With r2SCAN+rVV10, we obtain for an O atom (in C4H12NO3Si; bonded to H and O; accepting an H bond from O, donating an H bond to O) of the adsorbed product of the step O-SiH2(NHtBu)* + O3 → O-SiH(NHtBu)(OOOH)* (earlier: SiH2(NHtBu)2 binds at O-H and loses NHtBu as tBuNH2) on silanol-terminated SiO2 (α-cristobalite, (101) face) with 4.9 single ≡Si–OH sites per nm² (coverage 0.61 per nm²) (remark: the product may have lower forms) an oxygen–hydrogen bond length of 1.00 Å, an oxygen–oxygen bond length of 1.42 Å, an accepted H-bond length (H···acceptor, O donor) of 1.71 Å, a H-bond distance between its own H and the accepting O atom of 1.64 Å and a vertical distance above the highest heavy atom of the adsorbate-free surface of 1.6 Å. Calculations on a surface O atom (bonded to H and Hf, and to Si of the adsorbate; 0.1 Å below the adsorbate-free surface's top heavy atom; one of 2 alike) beside intact adsorbed SiBr4 on amorphous HfO2 with 6.7 OH per nm² (coverage 0.84 per nm²) with r2SCAN+rVV10 (remark: one small patch, and a learned potential made the glass; at best metastable, as a reacted form is lower) yield an oxygen–hydrogen bond length of 0.97 Å, an oxygen–hafnium bond length of 2.21 Å and a substrate–adsorbate bond distance d(O–Si) of 1.79 Å.